DFT results

r2SCAN run on Y2Pd3In5 (No. 36) finished: shortest Pd–In bond length = 2.72 Å, shortest Y–Pd bond length = 2.90 Å
r²SCAN+U+rVV10 run on Tl2VHCl6 (No. 14) finished: occupation n_6s per Tl atom = 2.0, barycentre of the filled part of the Tl 6s band referenced to the valence band edge E_v = -3.24 eV, occupation n_6p per Tl atom = 0.7, occupation n_3d per V atom = 3.4, barycentre of the filled part of the V 3d band referenced to the valence band edge E_v = -1.88 eV, occupation n_1s per H atom = 0.5
r²SCAN+U run on Li2CuO2 (Immm) finished: calculated energy band gap = 1.88 eV
r2SCAN run on Ba2Pd4ZnIn3 (No. 115) finished: occupation n_5p per Ba atom = 6.0, Ba 5p-band center vs. E_F (occupied states) = -13.67 eV, occupation n_4d per Pd atom = 9.5, Pd 4d-band center vs. E_F (occupied states) = -2.91 eV, occupation n_3d per Zn atom = 10, Zn 3d-band center vs. E_F (occupied states) = -7.22 eV
r²SCAN+rVV10 run on Fr2Sr2BiSb (No. 99) finished: m_e* in the ab plane = 0.18 m₀, m_e*[001] = 0.20 m₀
r²SCAN+rVV10 run on KHfSe2F (No. 11) finished: occupation n_2p per F atom = 5.5, barycentre of the filled part of the F 2p band referenced to the valence band edge E_v = -5.38 eV
r²SCAN shifted to the HSE06 gap run on Na3Rh3SnO8 (No. 166) finished: n_o(589 nm) = 2.34, c-axis refractive index at 589 nm = 2.01
r2SCAN run on AgGaP2O7 (No. 14) finished: silver electric field gradient (V_zz) = 6.53 ×10²¹ V/m², EFG asymmetry (Ag) = 0.78, gallium electric field gradient (V_zz) = -2.30 ×10²¹ V/m², EFG asymmetry (Ga) = 0.76, magnitude of e²qQ/h at the Ga site = 9.50 MHz, frequency of the uppermost Ga NQR line = 5.19 MHz
r2SCAN run on Sr2PtZn7 (P-4m2) finished: V/N = 19.8 Å3/atom
r²SCAN+rVV10 run on Cs8AmO6 (R-3) finished: occupation n_5p per Cs atom = 5.9, barycentre of the filled part of the Cs 5p band referenced to the valence band edge E_v = -9.79 eV, occupation n_6d per Am atom = 1.5, barycentre of the filled part of the Am 6d band referenced to the valence band edge E_v = -2.82 eV, occupation n_5f per Am atom = 5.9, barycentre of the filled part of the Am 5f band referenced to the valence band edge E_v = -1.33 eV
r2SCAN run on Pd3Se4 (No. 227) finished: reflectivity at 450 nm = 55 %, reflectivity at 550 nm = 60 %, reflectivity at 633 nm = 61 %, reflectivity at 650 nm = 60 %
HSE06 run on CuC2S2O6F6 (No. 2) finished: magnitude of the largest Cu magnetic moment within atomic spheres = 0.81 Bohr magnetons
r2SCAN run on SrIrP (No. 198) (remark: metallic, and in good metals electrons carry most of the heat) finished: carrier thermal conductivity at 300 K according to the Wiedemann–Franz law = 18 W/m·K, Pugh's ratio B/G = 3.06, speed of sound (longitudinal) = 4.38 km/s, shear sound velocity = 2.09 km/s, average sound velocity = 2.35 km/s, Debye temperature θ_D = 253 K, minimum lattice thermal conductivity = 0.62 W/m·K
r²SCAN+rVV10 run on Rb2PtHgH6 (P-3m1) finished: electron DOS mass m_de = 1.6 m₀, N_c at 300 K = 5e+19 cm⁻³, E_CB2 − E_CB1 = 1.05 eV, hole effective mass m_h* = 0.88 m₀, DOS effective mass m*_DOS (holes) = 2.3 m₀, effective DOS N_v (T = 300 K) = 9e+19 cm⁻³
r2SCAN run on CaYZn2 (No. 225) finished: shear modulus = 34.3 GPa, modulus of elasticity in tension = 84.2 GPa, Poisson's ratio σ = 0.23, theoretical density = 4.66 g/cm^3, B = 51.5 GPa, elastic anisotropy (universal index) = 0.55
r2SCAN run on CaGa3(BO3)4 (R32) finished: shear modulus = 64.1 GPa, modulus of elasticity in tension = 171 GPa, Poisson's ratio σ = 0.34, theoretical density = 4.14 g/cm^3, B = 165 GPa, elastic anisotropy (universal index) = 0.78